DFT results

| formula | symmetry | case | theory | remark | result | measured |
|---|---|---|---|---|---|---|
| rhombohedral MnTaB4 | R3m | (0001) biaxial strain, ε = -1% | DFT (PBE) | - | mean density of states in a window of roughly ±0.2 eV centred on EF 0.403 states/eV per atom; spin polarization near EF 16.92 %; largest local spin magnetic moment μ_spin 1.412 Bohr magnetons | - |
| tetragonal Cu3Mg2O5 | I-4m2 | - | SCAN | - | mean density of states in a window of roughly ±0.2 eV centred on EF 0.443 states/eV per atom; spin polarization near EF -83.50 %; largest local spin magnetic moment μ_spin 0.647 Bohr magnetons | - |
| orthorhombic TaHfSi4 | F222 | - | RPBE | - | mean density of states in a window of roughly ±0.2 eV centred on EF 0.237 states/eV per atom | - |
| NiZnGa4 | C2/m | -2.25% biaxial strain in the (001) plane | WC | - | mean density of states in a window of roughly ±0.2 eV centred on EF 0.321 states/eV per atom | - |
| trigonal Ga2Ag2SSe3 | P3m1 | - | DFT (LDA) | - | mean density of states in a window of roughly ±0.2 eV centred on EF 0.519 states/eV per atom | - |
| cubic Ti2LaBaO6 | Fm-3m | - | DFT (PBE) | - | mean density of states in a window of roughly ±0.2 eV centred on EF 0.246 states/eV per atom | - |
| Mo | P63/mmc | - | DFT (LDA) | - | mean density of states in a window of roughly ±0.2 eV centred on EF 1.279 states/eV per atom; mean carrier speed at the Fermi energy 5.273 10⁵ m/s | - |
| orthorhombic Re2V2TaSc | Imm2 | - | rSCAN | - | mean density of states in a window of roughly ±0.2 eV centred on EF 0.389 states/eV per atom | - |
| orthorhombic TaSi3CGe3 | Pmm2 | - | GFN1-xTB (tight binding) | - | mean density of states in a window of roughly ±0.2 eV centred on EF 0.584 states/eV per atom | - |
| alpha′-FeCo | - | - | DFT (PBEsol) | - | mean density of states in a window of roughly ±0.2 eV centred on EF 0.723 states/eV per atom; mean carrier speed at the Fermi energy 3.845 10⁵ m/s; spin polarization near EF -56.19 %; largest local spin magnetic moment μ_spin 2.738 Bohr magnetons | ordered moment 2.8 μB (for Fe, ordered alloy, approximate, neutron diffraction and magnetization) |
| orthorhombic Ti3ZrSi4 | Pmmm | +1% axial strain in the [100] direction | DFT (PBEsol) | - | mean density of states in a window of roughly ±0.2 eV centred on EF 0.574 states/eV per atom; elastic strain energy 0.486 meV atom⁻¹; applied uniaxial stress (σ > 0 for tension) 1.181 GPa | - |
| CuSn4 | Ccce | - | WC | - | mean density of states in a window of roughly ±0.2 eV centred on EF 0.469 states/eV per atom | - |
| monoclinic Sn3Ge5 | Cm | +4.5% shear, axes [010] and [100] | DFT (r2SCAN) | - | mean density of states in a window of roughly ±0.2 eV centred on EF 0.116 states/eV per atom; elastic strain energy 4.924 meV atom⁻¹; shear component of the stress tensor 1.262 GPa | - |
| hexagonal Ag3Mn2La | P6/mmm | - | DFT (PBE) | - | mean density of states in a window of roughly ±0.2 eV centred on EF 0.863 states/eV per atom; spin polarization near EF -45.70 %; largest local spin magnetic moment μ_spin 4.186 Bohr magnetons | - |
| tetragonal GaAuO2 | P4mm | - | rev-vdW-DF2 | - | mean density of states in a window of roughly ±0.2 eV centred on EF 0.405 states/eV per atom; mean carrier speed at the Fermi energy 6.163 10⁵ m/s | - |
| VHfS4 | - | atomically thin sheet, ε_biax = +2% in plane | RPBE | - | mean density of states in a window of roughly ±0.2 eV centred on EF 0.540 states/eV per atom; spin polarization near EF 97.94 %; largest local spin magnetic moment μ_spin 1.284 Bohr magnetons; elastic strain energy 7.518 meV atom⁻¹; average in-plane stress (tensile positive) 1.629 N/m | - |
| MoFeB8 | C2/m | -0.75% uniaxial strain along [010] | DFT (PBE) | - | mean density of states in a window of roughly ±0.2 eV centred on EF 0.109 states/eV per atom; elastic strain energy 0.672 meV atom⁻¹; applied uniaxial stress (σ > 0 for tension) -3.429 GPa | - |
| SnNbMoSe6 | P3m1 | at 4 GPa | vdW-DF-cx | - | mean density of states in a window of roughly ±0.2 eV centred on EF 0.408 states/eV per atom | - |
| D03 SnNi3 | - | - | SCAN | - | mean density of states in a window of roughly ±0.2 eV centred on EF 0.672 states/eV per atom; mean carrier speed at the Fermi energy 4.887 10⁵ m/s | - |
| hexagonal Mo2N | P63/mmc | - | DFT (PBE) | - | mean density of states in a window of roughly ±0.2 eV centred on EF 0.820 states/eV per atom | - |
| monoclinic MoW2Ge2Si4 | Cm | uniaxially strained by -4.5% along [010], zero transverse strain | rev-vdW-DF2 | - | mean density of states in a window of roughly ±0.2 eV centred on EF 0.182 states/eV per atom | - |
| W3Ti | R-3m | - | DFT (PBEsol) | - | mean density of states in a window of roughly ±0.2 eV centred on EF 0.852 states/eV per atom; mean carrier speed at the Fermi energy 4.894 10⁵ m/s; intraband plasma frequency ωp (E ∥ ab) 6.484 eV; ρ × λ (directional average) 6.549 10⁻¹⁶ Ω m²; in-plane ρλ product 7.273 10⁻¹⁶ Ω m²; out-of-plane (c-axis) ρλ product 5.463 10⁻¹⁶ Ω m² | - |
| γ-CuTi | P4/nmm | - | DFT (PBEsol) | - | mean density of states in a window of roughly ±0.2 eV centred on EF 0.617 states/eV per atom; mean carrier speed at the Fermi energy 3.711 10⁵ m/s | - |
| monoclinic Al3Pt | C2/m | - | DFT (PBE) | - | mean density of states in a window of roughly ±0.2 eV centred on EF 0.327 states/eV per atom | - |
| cubic PtMg | P213 | (001) biaxial strain, ε = -1% | SCAN | - | mean density of states in a window of roughly ±0.2 eV centred on EF 0.381 states/eV per atom | - |
| rhombohedral ZnGeAs2 | R3m | +1.8% shear, axes [1-100] and [0001] | DFT (LDA) | doubtful: the k-mesh, or the interpolation on it, may be too coarse | mean density of states in a window of roughly ±0.2 eV centred on EF 0.167 states/eV per atom; mean carrier speed at the Fermi energy 4.713 10⁵ m/s | - |
| orthorhombic AgCo3 | Pmmm | +3% (001) biaxial strain, out-of-plane dimension fixed | DFT (PBEsol) | - | mean density of states in a window of roughly ±0.2 eV centred on EF 1.133 states/eV per atom; mean carrier speed at the Fermi energy 2.726 10⁵ m/s; spin polarization near EF -72.24 %; largest local spin magnetic moment μ_spin 1.737 Bohr magnetons; mean in-plane stress σ∥ (positive = tensile) 11.07 GPa | - |
| C15b Laves phase SnCu4Mg | - | P = 8 GPa | RPBE+D3 | doubtful | mean density of states in a window of roughly ±0.2 eV centred on EF 0.141 states/eV per atom | - |
| rhombohedral WHfCSi | R3m | (0001) biaxial strain, ε = -2% | rSCAN | - | mean density of states in a window of roughly ±0.2 eV centred on EF 0.524 states/eV per atom; mean carrier speed at the Fermi energy 4.182 10⁵ m/s | - |
| monoclinic NiPtGeSi | P21/m | (100) biaxial strain, ε = -0.75% | DFT (PBEsol) | - | mean density of states in a window of roughly ±0.2 eV centred on EF 0.338 states/eV per atom | - |
| tetragonal Al4RhPt | P4/mmm | +3% axial strain in the [100] direction | RPBE | - | mean density of states in a window of roughly ±0.2 eV centred on EF 0.417 states/eV per atom | - |
| monoclinic InPtRuSb | Cm | (001) biaxial strain, ε = +2.4% | DFT (PBEsol) | - | mean density of states in a window of roughly ±0.2 eV centred on EF 0.497 states/eV per atom | - |